Computed values

Mg2Ga2O5 (P6_3/mmc) | r2SCAN | median optical transition energy 10.10 eV
Cu2C2N2SeS (P3m1) | HLE16 | median optical transition energy 6.730 eV